According to BEEF-vdW on rev-vdW-DF2 geometries, an ordered monolayer of the alkyne C12H5F17 (R-C≡CH → RCC* + ½ H2, R = 1H,1H,2H,2H-perfluorodecyl) on (111) face of bare nickel (areal density 2.4 nm⁻², 1-molecule supercell) (remark: not checked against measurements) has a reaction energy per molecule (from the uncoated surface and the gas, negative if favourable) of -1.99 eV and a work function of the uncoated surface of 5.27 eV.
According to BEEF-vdW on rev-vdW-DF2 geometries, an ordered monolayer of the alcohol C10H5F17O (R-OH → RO* + H*, R = 1H,1H,2H,2H-perfluorodecyl, H* on a surface anion) on bare monoclinic ZrO2(-111) substrate (areal density 2.25 nm⁻², 1-molecule supercell) (remark: not checked against measurements) has a reaction energy per molecule (from the uncoated surface and the gas, negative if favourable) of -1.86 eV.